Calculated properties

| formula | case | theory | remark | Y 3d core-level binding energy shift relative to substitutional Y on the Hf site in charge state -1 [eV] |
|---|---|---|---|---|
| m-HfO$_2$ | nearest-neighbor Si$_{\mathrm{Hf}}$–Y$_{\mathrm{Hf}}$ pair, charge -1, atom: Y with 7 O at 2.13 to 2.38 Å, part of the defect | HSE06 ΔSCF on r2SCAN geometries | such values missed their lab check, which had only other elements | 0.46 |